First-principles data

Calculations on Ni2Pd4P3 (space group Amm2) with r2SCAN meta-GGA yield an average atomic basin volume of nickel from Bader analysis of 10.2 Å3, an average atomic basin volume of palladium from Bader analysis of 14.7 Å3 and an average atomic basin volume of phosphorus from Bader analysis of 13.3 Å3.

Calculations on NiY5Sb2 (space group Pnma) with r2SCAN+rVV10 yield an average atomic basin volume of yttrium from Bader analysis of 19.2 Å3, an average atomic basin volume of nickel from Bader analysis of 33.4 Å3 and an average atomic basin volume of antimony from Bader analysis of 40.9 Å3.

With r2SCAN meta-GGA, we obtain for ZrMnBa2S6 (space group P21/c) an average atomic basin volume of barium from Bader analysis of 25.5 Å3, an average atomic basin volume of manganese from Bader analysis of 9.3 Å3, an average atomic basin volume of zirconium from Bader analysis of 12.4 Å3 and an average atomic basin volume of sulfur from Bader analysis of 26.4 Å3.

Calculations on SrTeSe2 (space group Pm) with r2SCAN+rVV10 yield an average atomic basin volume of strontium from Bader analysis of 19.9 Å3, an average atomic basin volume of tellurium from Bader analysis of 30.9 Å3 and an average atomic basin volume of selenium from Bader analysis of 33.1 Å3.

Calculations on PbNa3K2 (space group R-3m) with r2SCAN meta-GGA yield an average atomic basin volume of potassium from Bader analysis of 30.2 Å3, an average atomic basin volume of sodium from Bader analysis of 23.2 Å3 and an average atomic basin volume of lead from Bader analysis of 109.1 Å3.

Calculations on Al3Au4AgCa2 (space group P-4m2) with r2SCAN meta-GGA yield an average atomic basin volume of calcium from Bader analysis of 14.5 Å3, an average atomic basin volume of silver from Bader analysis of 20.9 Å3, an average atomic basin volume of gold from Bader analysis of 31.6 Å3 and an average atomic basin volume of aluminum from Bader analysis of 10.0 Å3.

Calculations on Sr2CuN (space group Cmcm) with r2SCAN meta-GGA yield an average atomic basin volume of strontium from Bader analysis of 20.3 Å3, an average atomic basin volume of copper from Bader analysis of 30.5 Å3 and an average atomic basin volume of nitrogen from Bader analysis of 21.4 Å3.

Calculations on RaBOF3 (space group P21/c) with r2SCAN meta-GGA yield an average atomic basin volume of radium from Bader analysis of 26.5 Å3, an average atomic basin volume of boron from Bader analysis of 1.1 Å3, an average atomic basin volume of oxygen from Bader analysis of 13.8 Å3 and an average atomic basin volume of fluorine from Bader analysis of 13.8 Å3.

Calculations on FeMgBaF7 (space group P21/c) with r2SCAN+U yield an average atomic basin volume of barium from Bader analysis of 23.4 Å3, an average atomic basin volume of magnesium from Bader analysis of 4.5 Å3, an average atomic basin volume of iron from Bader analysis of 7.2 Å3 and an average atomic basin volume of fluorine from Bader analysis of 13.6 Å3.

With r2SCAN+U, we obtain for Mn3Si3O10 (space group C2/c) an average atomic basin volume of manganese from Bader analysis of 9.3 Å3, an average atomic basin volume of silicon from Bader analysis of 2.8 Å3 and an average atomic basin volume of oxygen from Bader analysis of 15.1 Å3.

With r2SCAN meta-GGA, we obtain for Y3Pd2Zn9 (space group Immm) an average atomic basin volume of yttrium from Bader analysis of 15.9 Å3, an average atomic basin volume of palladium from Bader analysis of 21.0 Å3 and an average atomic basin volume of zinc from Bader analysis of 17.1 Å3.

Calculations on IrFeBaO6 (space group P312) with r2SCAN+U yield an average atomic basin volume of barium from Bader analysis of 25.7 Å3, an average atomic basin volume of iron from Bader analysis of 7.6 Å3, an average atomic basin volume of iridium from Bader analysis of 10.4 Å3 and an average atomic basin volume of oxygen from Bader analysis of 15.1 Å3.